First-principles data

A sheet of Be2PI in R3m (3 layers) was studied in HSE06 (remark: doubtful: the gap is so narrow that the bands may be crossed or inverted), where its theoretical energy band gap equals 0.1 eV. The (100) surface plane of BaSeS3 in P21/m, No. 11 (16.3 Å slab) was studied in PET-OMat-S (machine-learned potential), where its surface energy equals 0.2 J/m². Within PBE+D3(BJ), PtSeTe in P3m1, No. 156 is found to have a DOS near E_F (about ±0.2 eV) of 0.371 states/eV per atom. The neutral Te_Se defect (site 1 of 2) in Ge6S3Se2Te in P3m1, No. 156 (cell size N_atoms = 36) was studied in PBEsol, where its theoretical largest E_g near the Fermi energy equals 0.248 eV and its theoretical energy gap between occupied and unoccupied states equals 0.248 eV. Within vdW-DF-C09, the (010) surface of WRuO4 in Cmmm (13.7 Å film) is found to have a workfunction of 5.4 eV. Within PET-MAD-S 1.6 (machine-learned potential), the Ga_Hg defect (site 1 of 2) in Hg5In2Te8 in I-4m2, No. 119 (site fraction 1/10) is found to have a substitution energy E_sub of -0.6 eV. Cd substituting for In in InGa2AlO6 in R3 (1 in 4) was studied in LDA, where its substitution energy E_sub equals 3.2 eV. The (110) surface plane of MnNi4 in I4/mmm, No. 139 (3.4 Å slab) was studied in vdW-DF (remark: doubtful), where its theoretical energy band gap equals 0.0 eV. Within SevenNet-0 (machine-learned potential), ZnGeO3 ilmenite is found to have a formation energy per atom of -1.6 eV per atom. The (010) surface plane of fergusonite YNbO4 in C2/c, No. 15 (10.9 Å slab) was studied in r2SCAN+D3(BJ)-ATM, where its surface energy equals 1.4 J/m². Within PBE, the (111) surface of α-Sn in Fd-3m (3.8 Å film, hydrogen-capped) is found to have an electron affinity χ of 4.0 eV. Ti2N2ClBr in Pmm2 was studied in LDA, where its effective mass of electrons equals 0.27 m_e. Within PBEsol, the (10-10) surface of cinnabar (HgS) in P3221 (11.9 Å film) is found to have a surface energy of 0.4 J/m². Within PBEsol, the (11-20) surface plane of ordered Cd0.2Hg0.2Zn0.6S in R3m, No. 160 (3.9 Å slab) is found to have a VBM depth below vacuum of 6.0 eV. Within PBEsol, the neutral V_F defect (site 1 of 3) in ordered Mg0.75Zn0.25F2 in Immm, No. 71 (cell size N_atoms = 36) is found to have a total magnetization of the cell of 1 Bohr magnetons and a maximum spin magnetic moment on a single atom of 0.036 Bohr magnetons. Within PET-OMat-S (machine-learned potential), Al3Ga3As2Sb4 in C222, No. 21 is found to have a Voigt–Reuss–Hill shear modulus of 31.65 GPa, a VRH Young's modulus of 78.51 GPa, a highest phonon frequency at q = 0 for the cell used in the calculation of 318.7 cm⁻¹, a ΔE_mix vs. I-4m2 Ga3AsSb2 and I-4m2 Al3AsSb2 of 1.816 meV atom⁻¹, an isotropic Poisson ratio (VRH) of 0.240 and an empirical-model Hv of 4.779 GPa.